Calculations on substitutional oxygen on the carbon site (O_{C}) (site 2 of 2) in Ta4AlC3 MAX phase (16.7% O-doped) with PBEsol+SOC (remark: doubtful: the cells may differ in a second way, such as a distortion that only some of them made, so their differences needn't come from the stated change) yield an electronic density of states near the Fermi level (within about 0.4 eV) of 0.350 states/eV per atom.
With PET-OMat-S (machine-learned potential), we obtain for a neutral sulfur vacancy (V_{S}) (next to 5 Ba and 1 Sn) in barium tin sulfide Ba3SnS4 (space group #25) (32-atom cell, chemical potentials of the pure elements) a formation energy E_f of 3.48 eV.
With r²SCAN, we obtain for the (001) face of hafnium niobium carbide Hf2Nb2C3 (space group #12) (16.0 Å slab) a specific surface energy of 2.40 J m-2.
With r²SCAN, we obtain for substitutional zinc on the gold site (Zn_{Au}) (10-fold site) in magnesium gold arsenide MgAu5As (space group #123) (1 out of 20) a unit-cell edge length a of 4.077 Å, a c of 7.775 Å, a mean dopant-site bond length (CN = 10) of 2.818 Å and a change in cell volume per atom of -0.651 %.
With PBEsol, we obtain for KTlTe5 (space group Cm) an electronic density of states near the Fermi level (within about 0.4 eV) of 0.206 states/eV per atom.
With MACE-MPA-0 (machine-learned potential), we obtain for the calcium nickel ruthenium germanide CaNiRuGe2 (space group #119) a minimum optical phonon frequency ω_min at the Γ point (imaginary modes negative) of 107.2 cm^-1.
Calculations on the (100) surface of BaIrNiSi2 (space group I-4m2) (6.0 Å film) with r²SCAN yield a specific surface energy of 1.22 J m-2.
Calculations on a neutral Te vacancy (site 4 of 4) in Cd3STe2 (space group P3m1) (48-atom cell, from the pure elements) with PBEsol yield a formation energy E_f of 2.50 eV.